Simulation summary

formula; functional; remark; result
a single Zn adatom at a B step (with a triangular microfacet) of Rh(111); transition-state theory on PBEsol; the same calculation in r2SCAN+rVV10 missed its lab check on barriers; "k_terrace per path for hopping (T = 25 °C) 2.4e+10 s⁻¹; k_terrace per path for hopping (T = 100 °C) 5.8e+10 s⁻¹"
one Pd adatom at the triangular-microfaceted B step of the Ir(111) surface; transition-state theory on r2SCAN+rVV10; "this method missed its lab check on barriers; the program warned about an electronic state"; "k_terrace per path for hopping (T = 25 °C) 4.6e+08 s⁻¹; k_terrace per path for hopping (T = 100 °C) 2.4e+09 s⁻¹; k_terrace per path for hopping (T = 250 °C) 1.6e+10 s⁻¹; k_terrace per path for hopping (T = 400 °C) 4.7e+10 s⁻¹"
single Sn adatom at a close-packed step of Au(100); transition-state theory on RPBE with r2SCAN+rVV10's prefactor; the same calculation in r2SCAN+rVV10 missed its lab check on barriers; "k_terrace per path for hopping (T = 25 °C) 24 s⁻¹; k_terrace per path for hopping (T = 100 °C) 3800 s⁻¹; k_terrace per path for hopping (T = 250 °C) 1.2e+06 s⁻¹; k_terrace per path for hopping (T = 400 °C) 3e+07 s⁻¹"
one Zn adatom at the triangular-microfaceted B step of the Cu(111) surface; transition-state theory on RPBE with r2SCAN+rVV10's prefactor; "the same calculation in r2SCAN+rVV10 missed its lab check on barriers; only a scale, as the barrier is under 3 kT"; "k_terrace per path for hopping (T = 25 °C) 3.1e+11 s⁻¹; k_terrace per path for hopping (T = 100 °C) 4.3e+11 s⁻¹; k_terrace per path for hopping (T = 250 °C) 6.3e+11 s⁻¹; k_terrace per path for hopping (T = 400 °C) 7.7e+11 s⁻¹"
single Ti adatom at a close-packed step of Ag(100); transition-state theory on PBEsol with r2SCAN+rVV10's prefactor; "the same calculation in r2SCAN+rVV10 missed its lab check on barriers; the adatom is metastable, as it's lower once it enters or rearranges the surface"; "k_terrace per path for hopping (T = 25 °C) 22 s⁻¹; k_terrace per path for hopping (T = 100 °C) 4000 s⁻¹; k_terrace per path for hopping (T = 250 °C) 1.6e+06 s⁻¹; k_terrace per path for hopping (T = 400 °C) 4.3e+07 s⁻¹"
single Ru adatom at a close-packed step of Pt(100); transition-state theory on RPBE with r2SCAN+rVV10's prefactor; the same calculation in r2SCAN+rVV10 missed its lab check on barriers; "k_terrace per path for hopping (T = 25 °C) 3.6e-07 s⁻¹; k_terrace per path for hopping (T = 100 °C) 0.0023 s⁻¹; k_terrace per path for hopping (T = 250 °C) 51 s⁻¹; k_terrace per path for hopping (T = 400 °C) 13000 s⁻¹"